3C-SiC (F-43m), Nb at the Si position, q = +1, n_def = 1 × 10²⁰ cm⁻³, no scattering by free carriers
functional: HSE06 (partly with r2SCAN force constants) + T-matrix and Boltzmann transport
remark: the same calculation in r2SCAN missed its lab check on dopants that give free carriers; the defect's scattering is probably a little low; may not be converged in the phonon mesh; from a small supercell, whose images affect the defect strongly
loss of lattice thermal conductivity (LTC) at 300 K: 60 %
additional thermal resistivity at 300 K: 2.8 m K/kW